Calculated properties

tetragonal ordered Mg₀.₆₂₅Zn₀.₃₇₅O (P4/mmm); r2SCAN, Reuss's bound at 300 K; B_R (300 K, r2SCAN): 166.8 GPa
monoclinic MoCrAl₃Si (C2); r2SCAN, Reuss's bound at 300 K; B_R (300 K, r2SCAN): 131.7 GPa
cubic Mn₄GaSe₈ (F4̄3m); r2SCAN, Reuss's bound at 300 K; B_R (300 K, r2SCAN): 48.0 GPa